Computed values

r²SCAN run on Zr2Ru (space group I4/mmm) finished: (ρλ)_max (worst transport axis) = 20.6 ×10⁻¹⁶ Ω m²
r2SCAN+U run on monoclinic Mn₃(PO₄)₂ (space group P2₁/c) finished: electron band mass = 0.54 m0
r²SCAN run on tetragonal ScCoAs₂ (space group P4/nmm) finished: Sc 3d orbital occupancy per atom = 1.9, normalized first moment of the occupied Sc 3d projected density of states about E_F = -2.62 eV, Co 3d orbital occupancy per atom = 8.0, normalized first moment of the occupied Co 3d projected density of states about E_F = -1.94 eV, As 4s orbital occupancy per atom = 1.6, normalized first moment of the occupied As 4s projected density of states about E_F = -11.65 eV
r2SCAN+rVV10 run on monoclinic C₈H₁₂CdN₆S₄ (space group P2₁/c) finished: Cd 4d orbital occupancy per atom = 10, Cd 4d-band center vs. VBM (occupied states) = -7.12 eV, C 2p orbital occupancy per atom = 2.5, C 2p-band center vs. VBM (occupied states) = -4.76 eV, N 2p orbital occupancy per atom = 3.6, N 2p-band center vs. VBM (occupied states) = -4.39 eV
r²SCAN run on hexagonal Mn (space group P6₃/mmc) finished: first-neighbor distance r(Mn–Mn) = 2.37 Å
r²SCAN run on Hf3TiSn2C2 (space group P3m1) finished: (ρλ)_max (worst transport axis) = 30.7 ×10⁻¹⁶ Ω m²
r2SCAN+U+rVV10 run on rhombohedral K₂InVI₆ (space group R3) finished: mean Bader atomic volume of potassium = 24.2 Å^3, mean Bader atomic volume of indium = 22.4 Å^3, mean Bader atomic volume of vanadium = 13.8 Å^3, mean Bader atomic volume of iodine = 50.5 Å^3
r²SCAN run on hexagonal CaYPd₈B₂ (space group P6/mmm) finished: shear modulus = 55.2 GPa, E = 147 GPa, Poisson ratio = 0.33, volumetric mass density = 8.73 g cm⁻³, bulk modulus −V(∂P/∂V) = 146 GPa, universal elastic anisotropy (A_U) = 0.48
r²SCAN run on monoclinic Ca₅Co₂N₆ (space group C2/c) finished: enthalpy of formation = -0.7 eV per atom
r2SCAN+rVV10 run on MnNbTe5 (space group Cmcm) finished: Fermi-level DOS projected onto Mn 3d orbitals (per eV per Mn atom) = 0.17, Fermi-level DOS projected onto Nb 4d orbitals (per eV per Nb atom) = 0.24, Fermi-level DOS projected onto Te 5s orbitals (per eV per Te atom) = 0.008, Fermi-level DOS projected onto Te 5p orbitals (per eV per Te atom) = 0.21
r2SCAN+rVV10 shifted to the HSE06 gap run on trigonal KLiTcCl₆ (space group P3̄1c) finished: photon energy hν at the 1 per micron onset of direct absorption = 3.40 eV, calculated onset energy in excess of the band gap E_g = 0.08 eV, photon energy hν at the 10 per micron onset of direct absorption = 3.53 eV, α at 589 nm (direct transitions only) = 0.00 per μm, ideal solar conversion efficiency of a 0.5 micron thick PV cell without phonon-assisted absorption = 1.3 %
r²SCAN run on trigonal ZnPd₂Se₃ (space group P3̄m1) finished: mean atomic volume = 20 A^3/atom
r2SCAN+U+rVV10 run on rhombohedral Ca₃MnBr₈ (space group R3̄m) finished: site-averaged Mn spin moment (incl. induced contributions) = 5 μB
HSE run on monoclinic C₆H₆N₄O₄ (space group Cc) finished: calculated bandgap = 2.2 eV
r²SCAN run on orthorhombic Ru₅ZnAl₆ (space group Immm) finished: Fermi-level DOS projected onto Ru 4d orbitals (per eV per Ru atom) = 0.34, Fermi-level DOS projected onto Zn 3d orbitals (per eV per Zn atom) = 0.008, Fermi-level DOS projected onto Al 3p orbitals (per eV per Al atom) = 0.11
r²SCAN run on orthorhombic Sc₆MgRh₅ (space group Immm) finished: unscreened plasma energy of the conduction electrons = 3.32 eV, smallest principal Drude plasma energy ħω_p = 3.21 eV, energy of the lowest plasmon mode = 12.35 eV, plasmonic quality factor −ε_1/ε_2 at 633 nm = 0.29, percentage of solar radiation absorbed by an opaque slab = 41 %, visible light transmittance of a 10 nm film = 44 %